## conversion of gaseous Mo(PF₃)₆ + Si₂Cl₆ + 3 H₂ into solid MoSi₂ and gaseous 6 PF₃ + 6 HCl
r2SCAN+rVV10//rev-vdW-DF2 results
remark: this method missed its lab check, putting depositions too far uphill
reaction free energy at 200 °C with each gas at 1 bar: 1.59 eV
reaction free energy at 300 °C with each gas at 1 bar: 0.46 eV
reaction free energy at 400 °C with each gas at 1 bar: -0.65 eV

## [Cr(C₆H₄O₂)(OH)(H₂O)₃] (solvent: water), octahedral, quartet, ligand bound by 2 phenolic O; ligand, in any protonation state: catecholate
B3LYP-D4/C-PCM with 12 explicit outer waters results
average bond distance between Cr and the ligand's phenolic O: 1.963 angstrom
average Cr–O(hydroxide) bond length: 1.926 angstrom
Cr–water bond distance (avg.): 2.072 angstrom
number of H-bonds donated to outer-shell waters: 7
number of hydrogen bonds accepted from outer-sphere water molecules: 7